First-principles data

hybrid DFT (HSE06) gives Ca on Al's site next to Ge on Al's site in α-Al2O3 [R-3c] (charge -1, spin 1/2, about C3 symmetry, nucleus: Al with 6 O at 1.85 to 2.00 Å, 3.54 Å from the atom with the most spin, mean of 3 alike) (remark: this charge is never the stable one; the isotropic part lacks core polarization) a smallest-magnitude principal component of A(²⁷Al) of 2.78 MHz, an intermediate-magnitude principal value of the ²⁷Al hyperfine tensor of 3.20 MHz and a largest-magnitude principal value of the ²⁷Al hyperfine tensor of 5.13 MHz.